DFT results

A (001)-oriented surface of AlMnSi (space group No. 129) (d_slab = 11.4 Å) was studied in HSE06 (remark: doubtful), where its electron work function equals 4.48 eV.
A (10-10)-oriented surface of GaAu2Mg (space group No. 194) (d_slab = 3.8 Å) was studied in PBEsol, where its electron work function equals 4.29 eV.
Within LDA, the (110) surface of MgNb2Ir3 (space group P4/mmm) (8.3 Å film) is found to have an electron work function of 4.32 eV.
Within vdW-DF-C09, a (110)-oriented surface of CuAg (space group No. 123) (d_slab = 4.1 Å) is found to have an electron work function of 4.52 eV.
A (100)-oriented surface of PtTa5 (space group No. 12) (d_slab = 4.8 Å) was studied in SG4, where its electron work function equals 3.59 eV.
Within LDA, a (100)-oriented surface of In5Ni2Zr (space group No. 139) (d_slab = 4.3 Å) is found to have an electron work function of 4.17 eV.
A (100)-oriented surface of Ni5Fe2 (space group No. 15) (d_slab = 10.9 Å) was studied in HSE06, where its electron work function equals 4.06 eV.
Within PBEsol, the (100) surface of CaZnAl (space group Imm2) (9.0 Å film) is found to have an electron work function of 3.72 eV.
Within r2SCAN, a (001)-oriented surface of Mo2Hf2C3 (space group No. 12) (d_slab = 15.6 Å) is found to have an electron work function of 3.96 eV.
A (110) thin film of Al2NiTa (film thickness ~8 Å, plane indexed on the ordered lattice, Ga replacing the outermost Al atoms) was studied in r2SCAN, where its electron work function equals 4.40 eV.
A (110)-oriented surface of Hf5CN4 (space group No. 139) (d_slab = 9.0 Å) was studied in HSE06, where its electron work function equals 2.04 eV.
Within HSE06, a (10-11)-oriented surface of PdCo4 (space group No. 166) (d_slab = 8.8 Å) (remark: doubtful: the cells may be in different spin or electronic states, so their differences needn't come from the stated change) is found to have an electron work function of 4.32 eV.